Calculated properties

| formula | symmetry | case | functional | remark | result |
|---|---|---|---|---|---|
| bixbyite indium(III) oxide | - | defect pair of C substituting for O and Al substituting for In, charge state +2, at the In site coordinated by 6 O at 2.13–2.23 Å | r²SCAN | - | Bader charge of O (mean over 2 atoms 2.1 Å from the defect's centre) -1.45 e; Bader charge of O (one atom 2.2 Å from the defect's centre) -1.29 e; Bader charge of O (one atom 2.3 Å from the defect's centre) -1.29 e; Bader charge of O (one atom 2.8 Å from the defect's centre) -1.42 e; Bader charge of In (one atom 3.0 Å from the defect's centre) 1.57 e; Bader charge of In (one atom 3.1 Å from the defect's centre) 1.74 e |
| monoclinic hafnia | #14 | Te substituting for O, charge state 0, at the O site coordinated by 3 Hf at 2.04–2.14 Å | r²SCAN | - | Bader charge of O (mean over 3 atoms 3.0 Å from the defect's centre) -1.34 e; Bader charge of O (one atom 3.1 Å from the defect's centre) -1.30 e; Bader charge of O (one atom 3.2 Å from the defect's centre) -1.30 e; Bader charge of Hf (one atom 3.2 Å from the defect's centre) 2.65 e; Bader charge of Hf (one atom 3.4 Å from the defect's centre) 2.65 e; Bader charge of O (one atom 3.8 Å from the defect's centre) -1.34 e |
| ZnO(0001) (wurtzite, hydroxylated, 5.6 bridging OH/nm²) | - | O atom (bonded to C, and to Zn of the surface) of intact adsorbed acetic acid, 0.92 nm⁻² coverage | r²SCAN on r²SCAN+rVV10 geometries | the slab has an unscreened polarization field; at best metastable, as a reacted form is lower; a bond of the surface opens | Bader charge of O (ground state) -1.28 e; Bader charge of O (with the core hole, counting its charge) -0.74 e; adsorbate's gain of Bader electrons with the core hole (which overstates the charge transfer) 0.32 |
| α-cristobalite SiO2(101) with 4.9 single silanols per nm² | - | surface O atom (bonded to Si, and to Si of the adsorbate; 0.4 Å below the adsorbate-free surface's top heavy atom) beside the adsorbed product of the step O-H* + SiPh(OMe)3 → O-SiPh(OMe)2* + MeOH, coverage 0.61 per nm² | r²SCAN on r²SCAN+rVV10 geometries | the product may have lower forms | Bader charge of O (ground state) -1.63 e; Bader charge of O (with the core hole, counting its charge) -0.91 e |
| bare (110) face of RuAl | - | O atom (bonded to C, and to Ru of the surface; one of 2 alike) of intact adsorbed CoCp(CO)2, 1.00 nm⁻² coverage | r²SCAN on r²SCAN+rVV10 geometries | - | Bader charge of O (ground state) -1.14 e; Bader charge of O (with the core hole, counting its charge) -0.76 e; adsorbate's gain of Bader electrons with the core hole (which overstates the charge transfer) 0.88 |
| sapphire (aluminum oxide) | - | defect pair of the O self-interstitial and C substituting for Al, charge state -1 | r²SCAN | - | Bader charge of O (one atom 3.3 Å from the defect's centre) -1.67 e; Bader charge of O (one atom 4.2 Å from the defect's centre) -1.66 e; Bader charge of O (one atom 4.6 Å from the defect's centre) -1.66 e |
| Ru(0001)-(2×2) with 0.25 ML of O in hcp sites | - | surface O atom (bonded to Ru, and to Ti of the adsorbate; 0.9 Å above the adsorbate-free surface's top heavy atom) beside reacted TiI4 (split into ITi (on O and Ru) and 3 × I (on Ru)), 0.99 nm⁻² coverage | r²SCAN on r²SCAN+rVV10 geometries | other products may be lower | Bader charge of O (ground state) -0.97 e; Bader charge of O (with the core hole, counting its charge) -0.67 e |
| Mo(110), with half a layer of O in threefold hollows (2×1) | - | O atom (bonded to H and C, and to 2 Mo of the surface) of intact adsorbed EtOH, coverage 0.89 per nm² | r²SCAN on r²SCAN+rVV10 geometries | - | Bader charge of O (ground state) -1.22 e; Bader charge of O (with the core hole, counting its charge) -0.83 e; adsorbate's gain of Bader electrons with the core hole (which overstates the charge transfer) 0.36 |
| clean (0001) surface of cobalt | - | O atom (in C8H10O2Ru; bonded to C, and to Co of the surface; one of 2 alike) of the adsorbed product of the step Ru(dmbd)(CO)3 → Ru(dmbd)(CO)2* + CO* (dmbd = 2,3-dimethylbutadiene), 1.19 nm⁻² coverage | r²SCAN on r²SCAN+rVV10 geometries | the product may have lower forms | Bader charge of O (ground state) -1.16 e; Bader charge of O (with the core hole, counting its charge) -0.77 e; adsorbate's gain of Bader electrons with the core hole (which overstates the charge transfer) 0.88 |
| Si(100)-(2×1) with every dimer capped by one OH and one H, the OH groups aligned on one side of the row | - | O atom (in O3Ru; bonded to Ru, and to Si of the surface; accepting an H bond from O) of reacted RuO4 (split into O2Ru (on Si) and 2 × O (on Si)), 0.85 nm⁻² coverage | r²SCAN on r²SCAN+rVV10 geometries | other products may be lower | Bader charge of O (ground state) -1.35 e |
| monoclinic zirconium dioxide | - | defect pair of a Zr vacancy and an O vacancy, charge state -2, at the O site coordinated by 3 Zr at 2.05–2.16 Å | r²SCAN | - | Bader charge of O (one atom 3.1 Å from the defect's centre, the lower in value of 2 sorts there) -1.40 e; Bader charge of O (one atom 3.1 Å from the defect's centre, the higher in value of 2 sorts there) -1.32 e; Bader charge of Zr (one atom 3.2 Å from the defect's centre) 2.62 e; Bader charge of O (one atom 3.2 Å from the defect's centre) -1.32 e; Bader charge of O (one atom 3.3 Å from the defect's centre, the lower in value of 2 sorts there) -1.37 e; Bader charge of O (one atom 3.3 Å from the defect's centre, the higher in value of 2 sorts there) -1.30 e |
| anatase (titania) | - | defect pair of H at an interstitial site and Y substituting for Ti, charge 0, atom: O with 2 Ti at 1.91 to 1.92 Å and 1 Y at 2.24 Å, 2.2 Å from the defect | r²SCAN | - | Bader charge of O (ground state) -1.19 e; change in the Bader charge of O (from the perfect crystal) -0.03 e |
| clean (111) surface of rhodium | - | O atom (in C6H5CoO; bonded to C, and to Rh of the surface) of the adsorbed product of the step CoCp(CO)2 → Co(C5H5)(CO)* + CO*, 1.01 nm⁻² coverage | r²SCAN on r²SCAN+rVV10 geometries | the product may have lower forms | Bader charge of O (ground state) -1.12 e; Bader charge of O (with the core hole, counting its charge) -0.75 e; adsorbate's gain of Bader electrons with the core hole (which overstates the charge transfer) 0.85 |
| Y2O3(111) (bixbyite, clean surface) | - | surface O atom (bonded to 3 Y, and to Mo of the adsorbate; 0.1 Å below the adsorbate-free surface's top heavy atom; one of 2 alike) beside reacted MoO2Cl2 (split into ClMoO2 (on O and Y) and Cl (on Y)), 0.52 nm⁻² coverage | r²SCAN on r²SCAN+rVV10 geometries | other products may be lower | Bader charge of O (ground state) -1.33 e; Bader charge of O (with the core hole, counting its charge) -0.83 e; range of the initial-state O 1s shifts over the like atoms (highest less lowest) 0.21 eV |
| OH-terminated amorphous InGaZnO4 (6.9 OH nm⁻²) | - | surface O atom (bonded to H and In, and to Ga of the adsorbate; donating an H bond to O; 0.1 Å above the adsorbate-free surface's top heavy atom) beside reacted GaCl3 (split into Cl2Ga (on O) and Cl (on Zn)), 0.86 nm⁻² coverage | r²SCAN on r²SCAN+rVV10 geometries | one small patch, and a learned potential made the glass; the surface is metastable, as it has a lower form; other products may be lower | Bader charge of O (ground state) -1.31 e; Bader charge of O (with the core hole, counting its charge) -0.83 e |
| Ir(111), with a quarter layer of O in fcc hollows (2×2) | - | surface O atom (bonded to Ir, and to C of the adsorbate; 0.9 Å above the adsorbate-free surface's top heavy atom) beside reacted HCHO (split into CHO (on Ir and O) and H (on Ir)), coverage 0.98 per nm² | r²SCAN on r²SCAN+rVV10 geometries | other products may be lower | Bader charge of O (ground state) -1.12 e; Bader charge of O (with the core hole, counting its charge) -0.71 e |